compound & system & functional & germanium-73 quadrupole coupling constant (QCC) [MHz] & local spin population from Voronoi analysis [electrons] \\
\hline
tetragonal GeO₂ & zinc-on-germanium substitution, charge -1, spin 1/2, about D2h symmetry, nucleus: Ge with 6 O at 1.84 to 1.93 Å, 2.87 Å from the atom with the most spin, mean of 2 alike & DD-PBE0 on HSE06 geometries & -23.9 & -0.003 \\